DFT results

r2SCAN meta-GGA run on IrPtAl₂ [Cmme, orthorhombic] finished: D_calc = 12.87 g/cc, ⟨d_NN⟩ = 2.572 angstrom, lattice parameter along the a axis = 5.338 angstrom, cell parameter along the b axis = 8.109 angstrom, lattice parameter c = 5.260 angstrom, average of the 12 shortest interatomic distances from the Pt site = 2.752 angstrom
r2SCAN meta-GGA run on CaScGa [P6₃/mmc, hexagonal] finished: D_calc = 3.627 g/cc, ⟨d_NN⟩ = 3.001 angstrom, lattice parameter along the a axis = 4.932 angstrom, lattice parameter c = 6.725 angstrom, average of the 14 shortest interatomic distances from the Ca site = 3.315 angstrom
r2SCAN meta-GGA run on HfZrSn₂O₈ [C2, monoclinic] finished: D_calc = 7.710 g/cc, ⟨d_NN⟩ = 2.027 angstrom, lattice parameter along the a axis = 6.842 angstrom, cell parameter along the b axis = 10.58 angstrom, lattice parameter c = 5.054 angstrom, ∠(a, c) of the conventional cell = 131.6 °
r2SCAN meta-GGA run on Ta₄Mo₃ [P6/mmm, hexagonal] (remark: doubtful) finished: D_calc = 13.77 g/cc
r2SCAN meta-GGA run on GaAl₃N₄ [R3m, rhombohedral] finished: D_calc = 4.023 g/cc, ⟨d_NN⟩ = 1.895 angstrom, lattice parameter along the a axis = 3.113 angstrom, lattice parameter c = 30.50 angstrom, average of the 4 shortest interatomic distances from the Ga site = 1.933 angstrom
r2SCAN meta-GGA run on In2Al3N5 [I-4m2] finished: D_calc = 5.144 g/cc, ⟨d_NN⟩ = 1.958 angstrom, lattice parameter along the a axis = 3.254 angstrom, lattice parameter c = 23.21 angstrom, average of the 4 shortest interatomic distances from the N site = 2.004 angstrom
r2SCAN meta-GGA run on Y₄AgAl₃ [Pmmm, orthorhombic] finished: D_calc = 4.774 g/cc, ⟨d_NN⟩ = 3.130 angstrom, lattice parameter along the a axis = 3.612 angstrom, cell parameter along the b axis = 5.118 angstrom, lattice parameter c = 10.25 angstrom, average of the 8 shortest interatomic distances from the Y site = 3.133 angstrom
r2SCAN meta-GGA run on In₃N₂P [P31m, trigonal] finished: D_calc = 6.007 g/cc, ⟨d_NN⟩ = 2.225 angstrom, lattice parameter along the a axis = 6.489 angstrom, lattice parameter c = 6.116 angstrom, mean radius of the first coordination shell around the indium site = 2.249 angstrom
HSE06 hybrid DFT run on ScAl4P5 [I-4] finished: D_calc = 2.368 g/cc, ⟨d_NN⟩ = 2.392 angstrom, lattice parameter along the a axis = 8.791 angstrom, lattice parameter c = 5.586 angstrom, average of the 4 shortest interatomic distances from the P site = 2.414 angstrom
r2SCAN meta-GGA run on Lu2CoNi3 [R-3m] finished: D_calc = 11.08 g/cc, ⟨d_NN⟩ = 2.606 angstrom, lattice parameter along the a axis = 5.031 angstrom, lattice parameter c = 11.99 angstrom, average of the 6 shortest interatomic distances from the Co site = 2.471 angstrom
r2SCAN meta-GGA run on BeCd₂Se₃ [P3m1, trigonal] finished: D_calc = 5.252 g/cc, ⟨d_NN⟩ = 2.442 angstrom, lattice parameter along the a axis = 4.089 angstrom, lattice parameter c = 20.56 angstrom, mean radius of the first coordination shell around the selenium site = 2.511 angstrom
r2SCAN meta-GGA run on La2CuAuZn4SnGe [Amm2] finished: D_calc = 8.085 g/cc, ⟨d_NN⟩ = 2.637 angstrom, lattice parameter along the a axis = 6.196 angstrom, cell parameter along the b axis = 6.105 angstrom, lattice parameter c = 10.76 angstrom, average distance between Ge and its 5 nearest neighbours = 2.567 angstrom
DFT (PBEsol) run on MgSc₂Ir [P4/mmm, tetragonal] finished: D_calc = 6.386 g/cc, ⟨d_NN⟩ = 2.837 angstrom, lattice parameter along the a axis = 3.105 angstrom, lattice parameter c = 8.268 angstrom, average of the 8 shortest interatomic distances from the Ir site = 2.748 angstrom
r2SCAN meta-GGA run on PbHg₄Se₂Te₃ [I4̄m2, tetragonal] finished: D_calc = 7.317 g/cc, ⟨d_NN⟩ = 2.792 angstrom, lattice parameter along the a axis = 4.600 angstrom, lattice parameter c = 33.25 angstrom, average of the 4 shortest interatomic distances from the Pb site = 3.130 angstrom
r2SCAN+rVV10 run on MoWTe₄ [P3̄m1, trigonal], 2 + 2 superlattice finished: D_calc = 8.513 g/cc, ⟨d_NN⟩ = 2.722 angstrom, lattice parameter along the a axis = 3.541 angstrom, lattice parameter c = 28.40 angstrom, average distance between Mo and its 6 nearest neighbours = 2.720 angstrom, average distance between W and its 6 nearest neighbours = 2.723 angstrom
r2SCAN meta-GGA run on BaSrGa₄O₈ [P3̄1m, trigonal] finished: D_calc = 5.145 g/cc, ⟨d_NN⟩ = 1.967 angstrom, lattice parameter along the a axis = 5.382 angstrom, lattice parameter c = 8.128 angstrom, average distance between Ga and its 4 nearest neighbours = 1.839 angstrom